According to LDA, AgAl2CuS3Te (Pm) (remark: doubtful: it includes the strain energy of another functional's geometry) has a formation energy per atom of -0.60 eV/atom. At the rev-vdW-DF2 level, Sn3GeS4Se4 (P2/m) shows a formation energy per atom of -0.36 eV/atom. According to LDA, InPTe (C2/m) (remark: doubtful: it includes the strain energy of another functional's geometry) has a formation energy per atom of -0.02 eV/atom. According to r2SCAN, In2SbTe3 (P-3m1) (remark: doubtful: it includes the strain energy of another functional's geometry) has a formation energy per atom of -0.32 eV/atom. According to HSE06, the Rh-Pd-Cu compound Rh6PdCu (C2/m) has a formation energy per atom of 0.06 eV/atom. At the WC level, ordered Ag3OCl0.5Br0.5 (Cmmm) (remark: doubtful: it includes the strain energy of another functional's geometry) shows a formation energy per atom of -0.08 eV/atom. According to rev-vdW-DF2, GeTe5 (Cmcm) (remark: doubtful: it includes the strain energy of another functional's geometry) has a formation energy per atom of 0.15 eV/atom. At the OFR2 level, B2 iron monosilicide shows a formation energy per atom of -0.44 eV/atom. In the lab, FeSi (P213) shows a formation enthalpy of -19 kcal/mol, or -0.412 eV/atom (298 K). At the HSE06+D3(BJ) level, C22H32S4 (P-1) (remark: doubtful: it includes the strain energy of another functional's geometry) shows a formation energy per atom of -0.11 eV/atom. According to vdW-DF3-opt2, the tantalum phosphide Ta2P (I4/mcm) (remark: doubtful: it includes the strain energy of another functional's geometry) has a formation energy per atom of -0.61 eV/atom. According to HSE06, Ti2TaNbCu2Al10 (I4/mmm) has a formation energy per atom of -0.28 eV/atom. According to PBEsol, La4P2SeV (P2/m) (remark: not the ground state) has a formation energy per atom of -0.98 eV/atom. According to PBEsol, the cesium mercury selenide Cs2HgSe2 (C2/m) has a formation energy per atom of -0.85 eV/atom. At the PBEsol level, the Co-Cu compound CoCu8 (I4/mmm) shows a formation energy per atom of 0.08 eV/atom. According to mBEEF, the gold tin antimonide Au2SnSb (Pmc2_1) (remark: doubtful: it includes the strain energy of another functional's geometry) has a formation energy per atom of -0.16 eV/atom. According to PET-OMat-S+D3(BJ) (machine-learned potential), Ca2PbBr6 (P-31m) has a formation energy per atom of -1.95 eV/atom.